According to GW (G0W0@PBE), Zr2CaPbO6 in Cmmm has a computed electronic band gap of 3.76 eV.
At the PBE level, AlGaTi2 in P4/mmm (uniaxially strained by +1.5% along [110]) shows a computed electronic band gap of 0.00 eV.
In the lab, P3N5 (amorphous) shows an optical gap of 5.1 eV (film, approximate value). According to HSE06@PBE, gamma-P3N5 in Imm2 has a computed electronic band gap of 4.11 eV.
According to LDA, Cr4InAuSe8 in F-43m (keeping the AuInCr4S8 lattice) has a computed electronic band gap of 0.00 eV.